Simulation summary

Task: estimate the DFT-PBEsol result for Fe2CoPtNi4 in Pmm2 (+1.5% uniaxial strain along [010]).
Answer: unit-cell parameter a 3.545 Å, lattice parameter b 3.660 Å, lattice parameter c 6.983 Å, mass density 11.00 g/cm3, mean nearest-neighbour (NN) spacing 2.458 Å and minimum distance from Pt to its nearest neighbors 2.542 Å